According to DFT-r2SCAN, Ag<sub>5</sub>As (Cmmm) has a second-order elastic constant C<sub>11</sub> of 123 GPa, a second-order elastic constant C<sub>12</sub> of 87.3 GPa, a second-order elastic constant C<sub>13</sub> of 91.1 GPa, a second-order elastic constant C<sub>22</sub> of 119 GPa, a second-order elastic constant C<sub>23</sub> of 87.9 GPa and a second-order elastic constant C<sub>33</sub> of 122 GPa.